DFT results

compound	symmetry	system	functional	remark	result
LuNbO4	Cmmm	-	mBJ	-	electron effective mass m* 1.07 m_0
Al2NP	R3m, rhombohedral	-1% uniaxial deformation along [1-100]	PET-MAD-S 1.6 (machine-learned potential)	without LO-TO splitting	highest Γ-point phonon frequency 676 1/cm
Zn2Cd2HgSe5 (zinc cadmium mercury selenide)	P3m1, trigonal	-	GGA-PBE	doubtful: the gap is so narrow that the bands may be crossed or inverted	computed smallest valence-to-conduction band gap at the same k-point 0.035 eV
In5PAs4	Cm, monoclinic	(001) in-plane biaxial strain of -3%	r²SCAN	-	energy difference ΔE with respect to the unstrained lattice 16.30 meV atom⁻¹; ⟨σ∥⟩ (tension positive) -3.169 GPa
ReMnAl2Si2 (rhenium manganese aluminum silicide)	P-4m2, tetragonal	-	PET-OMat-S (machine-learned potential)	not the ground state	V/N 15.2 Å³ per atom
HfSi3C2Ge2	P3m1, trigonal	-	PET-MAD-S 1.6 (machine-learned potential)	-	shear modulus (VRH average) 43.69 GPa; modulus of elasticity (Hill average) 118.6 GPa; C11 204.7 GPa; C12 91.23 GPa; C13 86.28 GPa; C33 337.8 GPa
lead zirconate titanate 50/50	P4/mmm, tetragonal	2.5 GPa	LAK	-	computed smallest valence-to-conduction band gap at the same k-point 2.236 eV
Mo3ReSe8 (molybdenum rhenium selenide)	Pmm2, orthorhombic	-	r2SCAN+rVV10	-	formation energy from the elements -0.61 eV per atom
trinickel boride	Pnma, orthorhombic	-	optB88-vdW	-	density of states N(E) averaged over approximately EF ± 0.4 eV 0.921 states/eV per atom
CdZn3S4 (cadmium zinc sulfide)	P3m1, trigonal	-1.2% uniaxial deformation along [1-100]	r²SCAN	-	V/N 20.8 Å³ per atom
ZrVMn intermetallic	Imma, orthorhombic	-	MACE-MPA-0 (machine-learned potential)	-	shear modulus (VRH average) 47.47 GPa; modulus of elasticity (Hill average) 130.4 GPa; Poisson's ratio νH in the Hill approximation 0.374; longitudinal sound velocity vl (polycrystalline) 5.765 km s⁻¹; isotropic aggregate VS 2.589 km s⁻¹; Debye temperature ΘD from the average sound velocity 349.4 K
TaMoS2Se2	P-6m2, hexagonal	(0001) in-plane biaxial strain of +3%	PBE+D3(BJ)	-	(0001) out-of-plane strain -0.820 %